Calculated properties

* Tl3Y2NpS6 (C2/m, monoclinic): HSE06 calculated band gap Eg 2.34 eV
* Na2SrU2O7 (I4/mmm, tetragonal): HSE06 calculated band gap Eg 3.81 eV
* NdPd2Ge2 (I4/mmm, tetragonal): r²SCAN (remark: 4f levels left out) calculated band gap Eg 0.00 eV
* LiAg3Np2S6 (C2/m): HSE06 calculated band gap Eg 1.57 eV
* Ca3CdSe4 (P4/mmm): HSE06 calculated band gap Eg 1.86 eV
* Na3Tb2TmS6 (C2/m, monoclinic): HSE06 (remark: 4f levels left out) calculated band gap Eg 3.20 eV
* Rb4La3PuO8 (R-3m, rhombohedral): r²SCAN+U calculated band gap Eg 1.47 eV
* LaCu3 (Pmmn, orthorhombic): r²SCAN calculated band gap Eg 0.00 eV